DFT results

BEEF-vdW on rev-vdW-DF2 geometries gives an ordered monolayer of the thiol C12H10S (R-SH → RS* + ½ H2, R = biphenyl-4-yl) on clean NiAl(110) surface (packing density 4.33 molecules/nm², 2 per supercell) (remark: not checked against measurements) a ΔE_rxn per molecule (vs uncoated surface + gas, negative if favourable) of -1.32 eV and a Φ_bare of 4.89 eV.